DFT results

[PBEsol] Mg2ZnCd3Se6 (space group P1, no. 1): hole effective mass (harmonic mean over directions) = 0.345 m₀, modulus of rigidity (Hill average) = 16.19 GPa, aggregate Young's modulus Y (VRH) = 43.99 GPa, highest Γ-point phonon frequency of the simulation cell = 281.5 cm^-1, ΔE_mix vs. Cmc21 MgZn2Se3 and Cmc21 MgCd2Se3 = 2.665 meV per atom, Hill-averaged Poisson ratio = 0.359
[PBEsol] Mg2Zn2Se3Te (space group Pm, no. 6): hole effective mass (harmonic mean over directions) = 0.290 m₀, modulus of rigidity (Hill average) = 18.13 GPa, aggregate Young's modulus Y (VRH) = 48.64 GPa, Hill-averaged Poisson ratio = 0.341, speed of sound (longitudinal, polycrystalline) = 4.139 km/s
[AM05] Mg2Si2P3Sb (space group C2, no. 5): hole effective mass (harmonic mean over directions) = 0.287 m₀
[rev-vdW-DF2] Ca2YAgSe4 (space group P2/m, no. 10): hole effective mass (harmonic mean over directions) = 0.527 m₀
[rMGGAC] CsSr2O6I (space group R-3, no. 148) (remark: doubtful): hole effective mass (harmonic mean over directions) = 3.735 m₀
[PBEsol] LuAlTa2O8 (space group Imm2, no. 44): hole effective mass (harmonic mean over directions) = 3.257 m₀, modulus of rigidity (Hill average) = 95.03 GPa, aggregate Young's modulus Y (VRH) = 247.7 GPa, Hill-averaged Poisson ratio = 0.303, speed of sound (longitudinal, polycrystalline) = 6.367 km/s
[r2SCAN] Ba5MgS6 (space group C2/m, no. 12): hole effective mass (harmonic mean over directions) = 0.630 m₀
[r²SCAN+D3(BJ)] AgAlGeSe3S (space group P1, no. 1) (remark: doubtful): hole effective mass (harmonic mean over directions) = 1.197 m₀
[PBEsol] Au2GeSSe2 (space group Cmc2_1, no. 36): hole effective mass (harmonic mean over directions) = 0.771 m₀
[BEEF-vdW] ZrPt3S8 (space group P-3m1, no. 164) (remark: doubtful: it relaxed to a cell whose proportions differ from the given one's by over 8%): hole effective mass (harmonic mean over directions) = 1.308 m₀
[mBEEF] LuInAl2O6 (space group P-3m1): hole effective mass (harmonic mean over directions) = 1.731 m₀
[rVV10] MgBi2Te4 (space group R-3m): hole effective mass (harmonic mean over directions) = 0.192 m₀, modulus of rigidity (Hill average) = 18.75 GPa, aggregate Young's modulus Y (VRH) = 47.86 GPa, elastic stiffness coefficient c11 = 65.80 GPa, elastic stiffness coefficient c12 = 24.11 GPa